Calculated properties

Task: estimate the PBEsol ΔSCF on r2SCAN+rVV10 geometries result for an I atom (in HfI2; bonded to Hf, and to Ni of the surface; one of 2 alike) of reacted HfI4 (split into HfI2 (on Ni and Si), I (on Ni) and I (on Si)) on pristine (010) facet of Pnma NiSi (smallest lattice constant b) (adsorbate coverage of 0.89 per nm²) (remark: its lab check passed, but had no case like this; the thin slab distorts; the surface is metastable, as it has a lower form; other products may be lower).
Answer: I 3d5/2 BE (vs. E_F, one-point calibration to experiment) 619.41 eV

Q: What does r2SCAN+rVV10 give for a single Sb adatom at a close-packed step of fcc Co(100)?
A: The adsorption energy difference between the foot of the step and the terrace (step minus terrace, negative if the step is favored) is -0.520 eV.

Task: estimate the HSE06 result for La on Zr's site next to La on Zr's site in HfZrO4 in Pc (polar orthorhombic phase, Hf and Zr in alternate (001) planes, charge -1, spin 1/2, about C1 symmetry, nucleus: Hf with 7 O at 2.00 to 2.36 Å, 2.08 Å from the atom with the most spin) (remark: this charge is never the stable one; the isotropic part lacks core polarization).
Answer: ¹⁷⁷Hf principal hyperfine coupling constant (smallest in magnitude) -22.0 MHz, intermediate-magnitude principal value of the ¹⁷⁷Hf hyperfine tensor -22.5 MHz and principal component of A(¹⁷⁷Hf) with the largest absolute value -25.2 MHz

Q: What does G0W0@ωB97X-D3(BJ)//ωB97X-D3(BJ) give for gaseous GeCl4(NMe3) (name: tetrachloro(trimethylamine)germanium)?
A: The ionization energy of occupied level 7, counted from the highest, degenerate levels grouped is 13.9 eV, the ionization energy of occupied level 8, counted from the highest, degenerate levels grouped is 14.2 eV, the ionization energy of occupied level 9, counted from the highest, degenerate levels grouped is 14.3 eV, the ionization energy of occupied level 10, counted from the highest, degenerate levels grouped is 15.1 eV, the ionization energy of occupied level 11, counted from the highest, degenerate levels grouped is 17.0 eV and the ionization energy of occupied level 12, counted from the highest, degenerate levels grouped is 17.1 eV.